Simulation summary

Calculations on As-site S in hexagonal Sr5As3H (P6_3/mcm, No. 193) (1 out of 12) with DFT (r2SCAN) yield a lattice constant a of 8.957 Å, a lattice constant c of 7.078 Å, a mean distance from the doped site to its 7 nearest neighbours of 3.214 Å and a change in volume per atom of -0.861 %.